hybrid DFT (HSE06) gives magnesium substituting for hafnium (4-fold site) in Hf₃Si₂ (P4/mbm, tetragonal) (1 out of 24) a substitution energy of 1.20 eV.
optB88-vdW predicts that Tl₂ReCl₂Br₄ (C2/m, monoclinic) (remark: not the ground state) has a magnetic moment of 0.33 Bohr magnetons per atom.
r2SCAN+rVV10 gives carbon substituting for nitrogen (site 4 of 4) in ordered In₀.₂₅Al₀.₇₅N (Pm, monoclinic) (x_C = 6.25%) a total magnetization of the cell of 1 μB and a largest on-site spin moment of 0.313 μB.
r2SCAN+rVV10 predicts that neutral tungsten on the manganese site in WCrMn₄ (F4̄3m, cubic) (24-atom supercell, elemental reference states) (remark: doubtful: the cells may differ in a second way, such as a distortion that only some of them made, so their differences needn't come from the stated change) has an E_f of 0.48 eV.
hybrid DFT (HSE06) gives neutral carbon on the nitrogen site (site 3 of 3) in Zr₄VC₂N₃ (Imm2, orthorhombic) (30 atoms per supercell) an electronic density of states near the Fermi level (within about 0.4 eV) of 0.303 states/eV per atom.
DD-RSH-CAM predicts that a neutral oxygen vacancy defect in Ba₂YAuO₆ (Fm3̄m, cubic) (40 atoms per supercell) has a theoretical largest gap near EF of 3.585 eV and a theoretical E_LUMO − E_HOMO of 3.585 eV.
DFT (LDA) gives a neutral nickel vacancy defect (site 1 of 4) in Sc₃Ni₇P₄ (C2/m, monoclinic) (28 atoms per supercell) an electronic density of states near the Fermi level (within about 0.4 eV) of 0.619 states/eV per atom.
hybrid DFT (HSE06) predicts that carbon substituting for nitrogen (site 7 of 8) in Ti₅Cr₃N₈ (P4mm, tetragonal) (x_C = 6.25%) has a total magnetization of the cell of 14.86 μB and a largest on-site spin moment of 2.490 μB.